First-principles data

| Formula | System | Functional | Remark | Energy barrier to migration along [110] [eV] | Em (in-plane, ⊥ [110]) [eV] | Migration barrier along the easiest direction, referenced to bulk [eV] | Migration barrier in the easiest direction minus the bulk's, plus the segregation energy [eV] |
|---|---|---|---|---|---|---|---|
| diffusion of the interstitial H along the coincidence interface of C54 TiSi2(001) with Ta-terminated WC-type TaN(0001) | 7:19 commensurate surface cells, twist angle 4.2°, in-plane strains of -1.2% and -1.8% in TaN, axes chosen so that a < b < c | PBEsol | the same calculation in r2SCAN missed its lab check; an idealized interface; not relaxed in its magnetic state | 0.75 | 0.75 | 0.31 | -0.35 |